First-principles data

CuPt4 (I4/m, tetragonal), +0.8% biaxial strain parallel to (001)
functional: PET-MAD-S 1.6 (machine-learned potential)
lowest zone-center optical phonon frequency (negative if imaginary): 90.97 1/cm

BN (P-6m2, hexagonal)
functional: r2SCAN+rVV10
lowest zone-center optical phonon frequency (negative if imaginary): 57.65 1/cm